compound, symmetry, case, method, remark, result
CoPtCu intermetallic, P3m1, -, DFT-r2SCAN, -, average DOS within approximately ±0.2 eV of the Fermi level 0.799 states/eV per atom; average Fermi velocity 4.102 10⁵ m/s; spin polarisation in the vicinity of the Fermi level -58.71 %; largest single-site spin moment (m_max) 2.166 μB
Ge3Ni3PtSi, Pm, +0.8% equibiaxial strain in (001), MS2, -, average DOS within approximately ±0.2 eV of the Fermi level 0.289 states/eV per atom
tantalum germanide TaGe, F-43m, -, DFT-PBE, -, average DOS within approximately ±0.2 eV of the Fermi level 0.792 states/eV per atom; average Fermi velocity 3.953 10⁵ m/s
WC-type niobium(III) nitride, -, -, DFT-r2SCAN, -, average DOS within approximately ±0.2 eV of the Fermi level 0.085 states/eV per atom; energy difference ΔE with respect to the wurtzite phase -430.6 meV per atom
PtNi2Cu4 intermetallic, R3m, -, DFT-PBEsol, -, average DOS within approximately ±0.2 eV of the Fermi level 0.678 states/eV per atom
ordered Ta1.5Nb1.5Sb, Pmm2, -, DFT-r2SCAN, doubtful, average DOS within approximately ±0.2 eV of the Fermi level 0.374 states/eV per atom
As2Mg3P2Sb2, Cmm2, +0.5% [010] uniaxial strain, vdW-DF-cx, -, average DOS within approximately ±0.2 eV of the Fermi level 0.232 states/eV per atom
tantalum titanium silicide TaTi3Si4, Pmmm, -, DFT-PBEsol, -, average DOS within approximately ±0.2 eV of the Fermi level 0.594 states/eV per atom
As2Cl2Na3Sb, Fmm2, external pressure of 1.5 GPa, DFT-PBEsol, -, average DOS within approximately ±0.2 eV of the Fermi level 0.370 states/eV per atom
mercury aluminum oxide HgAlO2, R-3m, -, optB88-vdW, -, average DOS within approximately ±0.2 eV of the Fermi level 0.371 states/eV per atom; average Fermi velocity 3.570 10⁵ m/s
copper monoxide (CuO), P4_2/mmc, -1.2% [001] uniaxial strain, LAK, -, average DOS within approximately ±0.2 eV of the Fermi level 0.533 states/eV per atom; average Fermi velocity 3.059 10⁵ m/s; ΔE vs. the undeformed cell 1.378 meV per atom; stress along the uniaxial loading direction (positive for tension) -3.130 GPa
lutetium yttrium nickel silicide LuYNi4Si4, C2/m, -0.75% equibiaxial strain in (001), WC, -, average DOS within approximately ±0.2 eV of the Fermi level 0.594 states/eV per atom